Formula, Space group, Method, Heat of formation [eV per atom]
TmZn, No. 221, BEEF-vdW, -0.36